rhombohedral CdSc₂O₄ in R3m, #160
functional: MACE-MPA-0 (machine-learned potential)
heat of formation: -2.87 eV per atom

trigonal PdTaTe₃S in P3m1, #156
functional: rev-vdW-DF2
heat of formation: -0.26 eV per atom

trigonal Mg₅CaP₄ in P3̄m1, #164
functional: r²SCAN
heat of formation: -0.96 eV per atom

tetragonal CaCu₂GeS₄ in I4̄2m, #121
functional: PET-OMAD-S (machine-learned potential)
heat of formation: -0.78 eV per atom